First-principles data

Q: What does ωB97M-V/SMD//B3LYP-D4 with no outer waters give for the aqueous [Ru(HO<sub>2</sub>)<sub>2</sub>(H<sub>2</sub>O)<sub>4</sub>]²⁺ ion (octahedral, triplet, ligand bound by 2 O, protonated at O ×2; ligand, in any protonation state: peroxide) (remark: a ligand is largely a radical, so the oxidation state is only formal)?
A: The intrinsic atomic orbital (IAO) charge of the Ru atom is 1.48 e, the average HO<sub>2</sub> ligand charge (IAO) is -0.18 e, the average H2O ligand charge (IAO) is 0.22 e, the charge of the most positive hydrogen atom in the intrinsic atomic orbital basis is 0.454 e and the Ru atomic spin density is 1.16.